In₂Al₅Sb₇ (indium aluminum antimonide) (#160) / DFT-HSE06 / m_e*: 0.18 m₀
Na₂CaCl₄ (sodium calcium chloride) (#65) / WC / m_e*: 0.43 m₀
Ca₂PbTe₃ (calcium lead telluride) (#164) / LDA (VWN) / m_e*: 0.20 m₀
Ga₂Al₃N₅ (gallium aluminum nitride) (#44) / DFT-r2SCAN / m_e*: 0.26 m₀
FrAu2CuSe2 (C2/m) / TASK (remark: doubtful) / m_e*: 0.38 m₀
AgAlGeS₂Se₂ (#5) / DFT (LDA) / m_e*: 0.54 m₀
Al₃Ga₂N₄P (#44) / DFT-HSE06 / m_e*: 0.37 m₀
PbCdSe₂ (lead cadmium selenide) (#156) / DFT (LDA) (remark: doubtful) / m_e*: 0.35 m₀
GeMg₂O₆Si (#146) / mBJ / m_e*: 0.50 m₀
HgZn5S5Se (P3m1) / DFT-PBEsol / m_e*: 0.13 m₀
Cd₃MoN₄ (cadmium molybdenum nitride) (#31) / optB86b-vdW / m_e*: 1.18 m₀
AuBa₂IO₂ (#166) / DFT-r2SCAN / m_e*: 0.62 m₀
AlCdGaS₂SeTe (#1) / vdW-DF3-opt2 / m_e*: 0.18 m₀
Br₂CaCl₂ (#2) / optB88-vdW (remark: doubtful) / m_e*: 1.12 m₀
ZnGa₂ZrN₄ (zinc gallium zirconium nitride) (#82) / mTASK / m_e*: 0.39 m₀
ScInN₂ (scandium indium nitride) (#166) / DFT (LDA) / m_e*: 0.70 m₀
GaPSSe₃ (#1) / GLLB-SC / m_e*: 0.81 m₀
MgY₄Se₇ (magnesium yttrium selenide) (#8) / DFT-PBEsol / m_e*: 0.52 m₀
AuCl₂IK₃Rb (#6) / DFT-PBEsol / m_e*: 0.59 m₀
Au3TaS4 (P-43m) / DFT (LDA) / m_e*: 0.21 m₀
MgCd2ZnS2O2 (Pm) / rMS-RPBEl / m_e*: 0.19 m₀
Cl₂CsI₂KPd (#10) / HISS / m_e*: 0.60 m₀